Computed values

arsenic pentachloride (space group Pmmn) was studied in G0W0@r²SCAN, before the exciton, where its one-shot GW bandgap before subtracting the exciton binding energy equals 3.76 eV.
Al2GeSe (space group Pmc21) was studied in r²SCAN+rVV10, where its bulk modulus equals 64 GPa.
Within r²SCAN+rVV10, KGeNbO$_5$ (space group P-1) is found to have a cell volume per atom of 13 Å³ per atom.
Within PBEsol+U, CaCrP$_2$O$_7$ (space group Cc) (remark: without LO-TO splitting) is found to have a highest optical phonon frequency at Γ of 1179 cm-1.
In$_2$SiTe (space group I-42d) (temperature: 300, bands: hse06, carriers: electrons, doping: 19) was studied in phonons at Γ and the response to a field (r²SCAN+rVV10), where its zero-frequency dielectric constant ε(0) given to AMSET equals 15.0 and its effective polar optical phonon energy equals 20 meV.
Hg2Ga4GeSiP8 (space group Pm) was studied in HSE, where its magnetization M equals 0.0 μB/atom.
NaCuO2 (space group C2/m) (temperature: 300) was studied in Boltzmann equation in PET-MAD, on a structure that the potential relaxed and DFT didn't, where its wave-like tunneling fraction of κ$_L$ at 300 K from the Boltzmann transport equation with a machine learning potential equals 1.54 %, its proportion of heat-carrying phonon scattering due to 4-phonon interactions at 300 K (Peierls-Boltzmann equation, machine-learning force field) equals 13.7 %, its phonon mean free path at 50% cumulative lattice thermal conductivity at 300 K (BTE, machine-learning potential) equals 25.8 nm, its MLIP lattice thermal conductivity in the a direction at 300 K from the phonon BTE equals 5.90 W m⁻¹ K⁻¹, its κ$_{ph}$,b (300 K, MLIP + BTE) equals 35.06 W m⁻¹ K⁻¹ and its c-axis lattice thermal conductivity at 300 K from the Boltzmann transport equation with a machine-learned potential equals 7.74 W m⁻¹ K⁻¹.
Within r²SCAN, SrNiH3 (space group P63/mmc) is found to have a theoretical density of 4.93 g/cm³, an E$_{hull}$ (compound itself excluded from the hull) of 35 meV atom⁻¹, a cohesive energy of 3.14 eV atom⁻¹ and a DOS(E$_F$) of 0.21 per eV per atom.